DFT results

HfCu2Se3(110) slab (C2/m), 3.7 Å film by HSE → nearest-neighbor distance averaged over all atoms 2.372 Å, film thickness t from the outermost nuclear positions 4.353 Å, minimum atomic pair distance r_min 2.329 Å
Sn2Ni3Sc2 (R3m), neutral Ni vacancy defect (11-fold site), 28-atom cell, from the pure elements by GGA-PBEsol → ΔEf 0.79 eV
orthorhombic FeSi2, Be substituting for Si (site 1 of 2), 6.25% Be by r²SCAN → net μ_spin per cell 2 Bohr magnetons, largest atomic spin magnetic moment 1.267 Bohr magnetons
Hf3SSe3Te2 (P3m1), neutral Te vacancy defect (site 1 of 2), 36-atom cell, from the pure elements by HSE06+D3(BJ) (remark: doubtful: it includes the strain energy of another functional's geometry) → ΔEf 3.73 eV
Al2Ga2PAs3 (Pmm2) by r²SCAN → unit-cell parameter a 3.975 Å, b lattice parameter 7.952 Å, c-axis lattice parameter 5.616 Å
In3Ag5 (P3m1), neutral Ag vacancy defect (site 2 of 5), 32-atom cell, Ag-rich by WC (remark: doubtful: it includes the strain energy of another functional's geometry) → ΔEf 0.90 eV
Ge2As2Te5 (P-3m1), W substituting for As, 1 in 8 by DFT-LDA (remark: doubtful: the moment doesn't fit the electron count, so bands are partly filled on this k-mesh) → calculated occupied-unoccupied gap 0.000 eV
Al8CuPtRh2 (C222), Co substituting for Cu, 1 in 4 by PET-OMat-S (machine-learned potential) → substitution energy -0.65 eV
Ni6Y2B(111) slab (Fm-3m), 8.9 Å film by WC → density of states within about 0.2 eV of the Fermi energy 0.557 states/eV per atom
Zn2Rh3Mo(110) slab (P4/mmm), 6.0 Å film by GGA-PBEsol → workfunction 4.81 eV
Ga3Al5As4Sb4 (R3m), Bi substituting for Sb (site 4 of 4), 1 in 12 by rev-vdW-DF2 (remark: doubtful: it includes the strain energy of another functional's geometry) → substitution energy 0.67 eV
Al4Pt4Sr3 (I-42m), Zn substituting for Al, 1 in 12 by GGA-PBEsol → substitution energy 0.65 eV
Cd2ZnSeTe2 (I-4m2), (100) surface, 11.0 Å film by HSEsol → electron affinity 3.83 eV
Sn3Pt2 (P63/mmc), Sc substituting for Pt, 25% Sc by r2SCAN+SOC → density of states within about 0.4 eV of the Fermi energy 0.367 states/eV per atom
AlPtY2(110) slab (P4/mmm), 10.0 Å film by SG4 → workfunction 3.45 eV
Mg2ScCu (I4/mmm) by vdW-DF3-opt2 → density of states within about 0.2 eV of the Fermi energy 0.739 states/eV per atom